Simulation summary

When a Ga atom (bonded to 4 O; 3.75 Å from the defect) at an O vacancy (charge +2; the missing O was bonded to 3 In and 1 Ga; nearest metals In at 2.2 Å, Ga at 2.2 Å, In at 2.4 Å, In at 2.9 Å and Zn at 3.5 Å) in amorphous InGaZnO4 is calculated with DFT (r2SCAN) (remark: such values missed their lab check; a learned potential made the glass), the ⁷¹Ga quadrupole coupling constant (C_Q) is -11.8 MHz and the η_Q is 0.59.